## Ru2Cl5Br (Amm2)
DFT (LDA) results
remark: doubtful: it includes the strain energy of another functional's geometry
formation energy: -0.75 eV per atom

## NaCrP2S7 (C2)
DFT (PBE) results
shortest distance from P to its first shell of neighbours: 2.031 Å
longest distance from P to its first shell of neighbours: 2.139 Å

## AsBiO4 (Cmcm)
DFT (PBE) results
transverse speed of sound in a polycrystal: 2.117 km/s
elastic Debye temperature: 276.9 K

## Zr2CSi (Pmmn)
PET-MAD-S 1.6 (machine-learned potential) results
volume: 16.2 Å³ per atom